First-principles data

## orthorhombic W2Al3Ge (Amm2, No. 38)
DFT-r2SCAN results
ρ: 9.548 g/cc
mean nearest-neighbour (NN) spacing: 2.679 Å
a: 4.601 Å
b: 4.608 Å
cell length c: 8.552 Å
average distance from Ge to its 10 nearest neighbors: 2.740 Å

## monoclinic Zn2TaN3 (C2/m, No. 12)
DFT-PBEsol results
ρ: 9.487 g/cc
mean nearest-neighbour (NN) spacing: 2.117 Å
a: 5.379 Å
b: 9.248 Å
cell length c: 5.318 Å
cell angle beta (conventional cell): 110.6 deg

## Cs3SnBi3 (P1)
DFT-r2SCAN results
ρ: 5.606 g/cc
mean nearest-neighbour (NN) spacing: 3.415 Å
average distance from Bi to its 2 nearest neighbors: 3.030 Å

## monoclinic Co2Ni3Pd3 (P2/m, No. 10)
DFT-PBEsol results
ρ: 10.52 g/cc
mean nearest-neighbour (NN) spacing: 2.514 Å
a: 4.396 Å
b: 2.616 Å
cell length c: 8.607 Å
cell angle beta (conventional cell): 102.2 deg

## monoclinic Ag4AuSn (C2/m, No. 12)
DFT-r2SCAN results
ρ: 11.29 g/cc
mean nearest-neighbour (NN) spacing: 2.917 Å
a: 5.172 Å
b: 8.799 Å
cell length c: 5.182 Å
cell angle beta (conventional cell): 111.3 deg

## GdYNb2O8 (I-4m2)
DFT-PBEsol results
ρ: 5.316 g/cc
mean nearest-neighbour (NN) spacing: 1.916 Å
a: 7.266 Å
cell length c: 6.627 Å
average distance from Gd to its 8 nearest neighbors: 2.416 Å
average distance from Y to its 8 nearest neighbors: 2.394 Å

## monoclinic Zr3TaAl2C2 (Cm, No. 8)
DFT-r2SCAN results
ρ: 6.714 g/cc
mean nearest-neighbour (NN) spacing: 2.406 Å
a: 29.12 Å
b: 3.255 Å
cell length c: 5.665 Å
cell angle beta (conventional cell): 101.2 deg

## Cu4ZnCdO8 (F-43m)
DFT-r2SCAN results
ρ: 6.170 g/cc
mean nearest-neighbour (NN) spacing: 1.988 Å
a: 8.448 Å
average distance from Zn to its 4 nearest neighbors: 1.993 Å
average distance from Cd to its 4 nearest neighbors: 2.099 Å

## monoclinic Sc2SbAsO6 (Pm, No. 6)
DFT-HSE06 results
ρ: 4.321 g/cc
mean nearest-neighbour (NN) spacing: 1.918 Å
average distance from As to its 3 nearest neighbors: 1.801 Å
average distance from Sb to its 3 nearest neighbors: 1.991 Å

## BaSbO3 (R-3)
DFT-HSE06 results
ρ: 6.733 g/cc
mean nearest-neighbour (NN) spacing: 2.192 Å
a: 5.992 Å
cell length c: 14.61 Å
average distance from Sb to its 6 nearest neighbors: 2.123 Å

## triclinic Co3IrSb4P4 (P1, No. 1)
DFT-HSE06 results
ρ: 8.210 g/cc
mean nearest-neighbour (NN) spacing: 2.334 Å
a: 5.983 Å
b: 6.043 Å
cell length c: 6.050 Å
average distance from Ir to its 7 nearest neighbors: 2.499 Å

## orthorhombic Ag3AuCu2Ga4 (Amm2, No. 38)
DFT-r2SCAN results
ρ: 9.703 g/cc
mean nearest-neighbour (NN) spacing: 2.589 Å
a: 4.887 Å
b: 4.785 Å
cell length c: 13.56 Å
average distance from Ag to its 10 nearest neighbors: 2.800 Å

## GeCSi6 (Cmm2)
DFT-r2SCAN results
ρ: 2.801 g/cc
mean nearest-neighbour (NN) spacing: 2.139 Å
a: 3.683 Å
b: 9.043 Å
cell length c: 9.013 Å
average distance from Ge to its 4 nearest neighbors: 2.263 Å

## monoclinic Sr2Sn3O8 (C2/m, No. 12)
DFT-r2SCAN results
ρ: 5.605 g/cc
mean nearest-neighbour (NN) spacing: 2.127 Å
a: 11.95 Å
b: 6.445 Å
cell length c: 5.416 Å
cell angle beta (conventional cell): 110.4 deg

## Ti8Co5Ir3 (I4/mmm)
DFT-r2SCAN results
ρ: 9.274 g/cc
mean nearest-neighbour (NN) spacing: 2.609 Å
a: 8.631 Å
cell length c: 6.030 Å
average distance from Ir to its 12 nearest neighbors: 2.774 Å
average distance from Co to its 12 nearest neighbors: 2.761 Å

## Lu4In2C3At6 (C2/m)
r2SCAN+D3(BJ) results
ρ: 9.280 g/cc
mean nearest-neighbour (NN) spacing: 2.727 Å
a: 6.647 Å
b: 11.39 Å
cell length c: 10.52 Å
cell angle beta (conventional cell): 90.00 deg